Hf2Sb [C2/m]; r2SCAN+rVV10; formation energy from the elements: -0.43 eV/atom
Ir3Ag/Ir(111); RPBE; center of the d band: -1.97 eV; E_exch with layer 2 (minimum): 1.35 eV
trigonal NiSi3As [P3m1, trigonal]; DFT (r2SCAN); calculated energy gap: 0.00 eV
triclinic Li3MgTaO5 [P-1, triclinic]; DFT (r2SCAN); ρ: 5.42 g/cm3; energy relative to the most stable decomposition products: 20 meV/atom; cohesive energy: 5.60 eV/atom
orthorhombic YAcS3 [Pnma, orthorhombic]; r2SCAN+rVV10; calculated energy gap: 2.89 eV
PtBe [Pm-3m]; DFT (PBE); ρ: 14.70 g/cm3; energy relative to the most stable decomposition products: -169 meV/atom; cohesive energy: 5.37 eV/atom; DOS at E_F: 0.45 per eV per atom
hexagonal BaLaAl4 [P6/mmm, hexagonal], temperature: 300; PET-MAD, anharmonic (SCPH), static frequency at 300 K, on a structure that the potential relaxed and DFT didn't; static-limit frequency of the softest q = 0 optical phonon at 300 K from SCPH with a machine-learned force field: 72 cm-1
Au (gold); DFT (r2SCAN); ρ: 18.65 g/cm3; cohesive energy: 3.42 eV/atom; DOS at E_F: 0.268 per eV per atom [expt.: density 19.3 g/cm³ (pure), cohesive energy 87.3 kcal/mol (0 K)]
hexagonal Pt2InSn2 [P63/mmc, hexagonal], (0001) surface plane; DFT (r2SCAN); E_ad of C using r²SCAN: 4.81 eV; *CH3 adsorption energy ΔE from r2SCAN: 0.83 eV; difference in adsorption energy (C minus CH3) at the r2SCAN level: 3.98 eV
tetragonal BaTiN2 [P4/nmm, tetragonal]; DFT (PBEsol); total magnetic moment per atom: 0.00 μB per atom
trigonal Si3BC3P [P3m1, trigonal]; hybrid DFT (HSE06); calculated energy gap: 1.35 eV
(001) face of silicon after addition of 1 antimony, 1 silicon and 3 hydrogen atoms (structure no. 077146); PBEsol; energy difference ΔE with respect to the starting configuration: -1.36 eV